- GaAlNSb in Pmc2_1: PBEsol volume 18.2 Å³ per atom
- ordered Si0.25Ge1.75Mo in Pm, (001) in-plane biaxial strain of +1%: rev-vdW-DF2 volume 16.3 Å³ per atom
- Nb2Mo4IrPt in Pm: LDA volume 15.4 Å³ per atom
- ordered Cd0.75Zn0.25Te in P-43m: PBEsol volume 32.6 Å³ per atom